Computed values

r2SCANh predicts that RbKSe5 (space group Cm) has a computed minimum direct band gap of 1.588 eV.

DFT (PBEsol) predicts that Al$_2$Ti$_2$O$_7$ (space group C2/c) (+2.25% uniaxial strain along [001]) (remark: doubtful) has a harmonic mean of the directional hole effective masses of 2.586 m₀.

HSE06 hybrid DFT gives SrSn$_2$Se$_3$ (space group Immm) (-1.2% uniaxial strain along [010]) a computed band gap E$_g$ of 0.99 eV.

r2SCAN meta-GGA predicts that Pb$_5$S$_2$Se$_2$Te (space group C2/m) (-2.25% uniaxial strain along [010], other dimensions held) has a computed band gap E$_g$ of 0.51 eV.

HSE06 hybrid DFT gives scandium(III) fluoride (ScF$_3$) (space group P6$_3$/mmc) (on the lattice of YF3) a computed minimum direct band gap of 6.376 eV and a harmonic mean of the directional hole effective masses of 2.666 m₀.

r2SCAN0 predicts that wurtzite zinc polonide (+3% biaxial strain in the (0001) plane) (remark: doubtful) has a computed band gap E$_g$ of 1.15 eV.

r2SCAN meta-GGA predicts that Ru2CoAgAl6 (space group Amm2) (at 20 GPa) has a longest Ag bond length in the first coordination shell of 3.010 Å and a volumetric strain of -9.339 %.

SG4 gives WSbBi (space group I4/mmm) (+1.6% uniaxial strain along [001]) a density of electronic states g(E) within roughly 0.2 eV on either side of the Fermi level of 0.447 states/eV per atom.